Calculated properties

Calculations on the (11-20) surface of PbSnPo2 (R-3m) (9.2 Å film) with optB86b-vdW yield a valence band maximum below the vacuum level of 4.6 eV.

Calculations on the (010) surface of Ge3O4 (Pbam) (12.5 Å film) with HSE yield a valence band maximum below the vacuum level of 6.2 eV.

With BLYP, we obtain for a (010)-oriented AlGa4InSb6 surface (Cm, monoclinic) (19.6 Å thick layer) a valence band maximum below the vacuum level of 4.3 eV.

With HSEsol, we obtain for a (110)-oriented AlGaSb2 surface (Pca21, orthorhombic) (10.6 Å thick layer) a valence band maximum below the vacuum level of 4.6 eV.

Calculations on a (010)-oriented PdZrSrTe3 surface (P21/m, monoclinic) (4.1 Å thick layer) with GGA-PBEsol yield a valence band maximum below the vacuum level of 4.7 eV.

With HSE, we obtain for Bi substituting for Sn in a sheet of Sn2GeS2Se4 (7.14% Bi) a valence band maximum below the vacuum level of 6.4 eV.

Calculations on a (010)-oriented BiSc2SbO8 surface (Cmmm, orthorhombic) (3.5 Å thick layer) with r2SCAN+D3(BJ)-ATM yield a valence band maximum below the vacuum level of 6.8 eV.

Calculations on the (010) surface of InGa4P4As (Cm) (7.9 Å film) with HISS+SOC yield a valence band maximum below the vacuum level of 6.0 eV.

With GGA-PBEsol, we obtain for a (110)-oriented CdMgTe2 surface (Pmn21, orthorhombic) (11.9 Å thick layer) a valence band maximum below the vacuum level of 5.6 eV.

Calculations on a 2D sheet of SnZrS4 (P21/m, monoclinic) (layer count 1) with r2SCAN+rVV10 yield a valence band maximum below the vacuum level of 7.0 eV.

With HSE, we obtain for a (11-20)-oriented BiMgBaH surface (P3m1, trigonal) (7.2 Å thick layer) a valence band maximum below the vacuum level of 4.5 eV.

With LDA, we obtain for the (11-20) surface of MgCdZn2Te4 (R3m) (8.8 Å film) a valence band maximum below the vacuum level of 5.5 eV.

Calculations on the (010) surface of CaMnF6 (C2/m) (8.6 Å film) with HSE yield a valence band maximum below the vacuum level of 9.6 eV.

Calculations on a (001)-oriented VOF surface (Pnma, orthorhombic) (10.3 Å thick layer) with r²SCAN yield a valence band maximum below the vacuum level of 5.4 eV.

With vdW-DF2, we obtain for the (11-20) surface of CuAlF6 (R-3) (4.8 Å film) a valence band maximum below the vacuum level of 10.4 eV.

With r2SCAN+D3(BJ)-ATM, we obtain for a 2D sheet of Mo2W3S5Se5 (Cm, monoclinic) (layer count 1) (remark: doubtful) a valence band maximum below the vacuum level of 5.6 eV.